First-principles data

| compound | space group | theory | remark | result |
|---|---|---|---|---|
| ScPd5Al4 | P4/mmm | PBEsol | - | heat of formation -0.9 eV/atom |
| Mg2SiGePSb3 | P1 | PBEsol | doubtful | static dielectric constant 16 |
| Au3TlTiS4 | P-43m | PET-OMat-S (machine-learned potential) | - | B0 44 GPa |
| MgY2Ag | P4/mmm | PET-MAD-S 1.6 (machine-learned potential) | - | minimum optical phonon frequency ω_min at the Γ point (imaginary modes negative) 90.15 cm⁻¹ |